trigonal AlGaNP (space group #156)
functional: DFT (PBEsol)
energy of formation: -0.48 eV per atom

cubic Na2S
functional: PET-OMat-S (machine-learned potential)
energy of formation: -1.08 eV per atom
measured: formation enthalpy -372 kJ/mol (cubic, 298 K)

tetragonal CaPd5Se (space group #123)
functional: DFT (PBEsol)
energy of formation: -0.42 eV per atom

orthorhombic FeV7O12F4 (space group #38)
functional: PBE+U
energy of formation: -2.56 eV per atom

tetragonal Sn5PbBa4O15 (space group #123)
functional: DFT-LDA
energy of formation: -2.37 eV per atom

cubic ZnLa3 (space group #221)
functional: SevenNet-l3i5 (machine-learned potential)
energy of formation: -0.09 eV per atom

orthorhombic SnLaLiP2 (space group #47)
functional: WC
remark: doubtful: it includes the strain energy of another functional's geometry
energy of formation: -0.79 eV per atom

monoclinic ordered Ga0.5Al0.5Sb (space group #8)
functional: MACE-MPA-0+D3(BJ) (machine-learned potential)
energy of formation: -0.10 eV per atom